DFT results

LC-ωPBE-D3(BJ)/SMD//B3LYP-D4 with no outer waters predicts that the binding of C6H5O7³⁻ to [VO(H2O)5]²⁺ in water to give [VO(C6H5O7)(H2O)2]⁻ and 3 H2O (ligand, in any protonation state: citrate) (remark: the same calculation in ωB97M-V/SMD missed its lab check; the method's mean absolute error on like measurements is 10.4 log units) has a log10 of the association constant at 25 °C of 31.3.
ωB97X-D3(BJ) predicts that the transition state of the gas-phase protolysis Ta((CH3)3CN)(N(CH3)2)3 + H2O2 → Ta((CH3)3CN)(N(CH3)2)2(OOH) + HN(CH3)2 (on the singlet surface) has a breaking tantalum–nitrogen bond distance of 2.17 Å, a Mayer bond order of the scissile tantalum–nitrogen bond of 0.66, a breaking hydrogen–oxygen bond distance of 1.25 Å, a Mayer bond order of the scissile hydrogen–oxygen bond of 0.50, a length of the forming Ta–O bond of 2.40 Å and a Mayer bond order (MBO) of the Ta–O bond being formed of 0.34.
LAK on r²SCAN geometries predicts that a Zn atom (bonded to 4 O; 3.60 Å from the defect) at interstitial H (charge -1; as H on metal; nearest metals Ga at 1.5 Å, Zn at 2.2 Å, Ga at 2.7 Å, Ga at 3.0 Å and Ga at 3.3 Å) in amorphous Ga-Zn oxide (Ga:Zn = 5:1) (remark: such values missed their lab check; a learned potential made the glass; usually not the lowest form at this charge; includes a lasting rearrangement of the glass) has an electric quadrupole interaction constant C_Q(⁶⁷Zn) of -11.1 MHz.
HISS gives Re replacing Al in AlN (total magnetic moment 1 μB for q = -1 and 0 μB for q = -2, metastable configuration at q = -1) (remark: a lower electronic state was found; such values missed their lab check) a relaxation energy in charge state -1, from the equilibrium geometry of charge state -2 of 0.94 eV, a Huang-Rhys parameter for charge state -1, from the relaxed geometry of charge state -2 of 32, an effective phonon energy ħΩ in charge state -1, along the -1/-2 configuration coordinate of 25 meV, a relaxation energy in charge state -2, from the equilibrium geometry of charge state -1 of 0.98 eV, a Huang-Rhys parameter for charge state -2, from the relaxed geometry of charge state -1 of 32 and an effective phonon energy ħΩ in charge state -2, along the -1/-2 configuration coordinate of 26 meV.
PBEsol on HSE06 geometries gives As on N's site next to interstitial H in wurtzite GaN (P63mc) (charge 0, spin 1/2, about Cs symmetry, nucleus: N with 1 H at 1.06 Å and 3 Ga at 1.90 Å, 2.87 Å from the atom with the most spin) (remark: this charge is never the stable one) a ¹⁴N isotropic hyperfine coupling constant of 50.6 MHz, a ¹⁴N dipolar HFCC A_dip (A∥ = A_iso + 2A_dip) of 7.16 MHz, a ¹⁴N NQCC of 0.87 MHz and a Voronoi spin population of the atom of 0.124 electrons.
transition-state theory with Eckart tunneling on ωB97M-V//ωB97X-D3(BJ) gives the gas-phase reaction MoH2Cp2 + Si(NH2)4 → MoH2(NH2)Cp + Si(NH2)3(cyclo[CHCHCHCHCH]) (second reactant: a molecular model of an amino group; surface modeled: silicon nitride) (remark: not checked against measurements; another of the model's groups binds in the highest saddle, which may lie too low; a lower saddle may exist) a log10(k_∞/cm³ molecule⁻¹ s⁻¹) at 100 °C of -50.3, a log10(k_∞/cm³ molecule⁻¹ s⁻¹) at 200 °C of -43.0, a log10(k_∞/cm³ molecule⁻¹ s⁻¹) at 300 °C of -38.2 and a log10(k_∞/cm³ molecule⁻¹ s⁻¹) at 400 °C of -34.9.
ωB97M-V/SMD//B3LYP-D4 gives the first intermediate (INT1) of the Si(GeH3)(OH)2-GeH3 + OH⁻ reaction in water (Si–Ge bond cleavage, cluster model of SiGe) (1 further explicit water, etchant at 1 mol/L, associative path; at this point: adduct) a bond order (Wiberg) of the Si–Ge linkage to the departing fragment of 0.84, a central Si atomic charge (IAO) of 1.35 e and a charge of the departing Ge atom in the intrinsic atomic orbital basis of 0.09 e.
rev-vdW-DF2 gives an antiparallel bilayer of H-WTe2 on PtS2 sliding from AbC AcA to AbC BaB stacking (registry given bottom first, anions in caps, strained to a shared lattice constant a) (remark: not checked against measurements; sensitive to the choice of valence shells) an interlayer binding energy (in AbC AcA stacking) of 23.44 meV/Å², a sliding barrier (out of AbC AcA stacking) of 39.32 meV per unit cell, a sliding barrier per area (out of AbC AcA stacking) of 3.625 meV/Å², an activation energy for interlayer sliding from AbC BaB stacking of 14.06 meV per unit cell and a peak interlayer shear stress (out of AbC AcA stacking) of 820 MPa.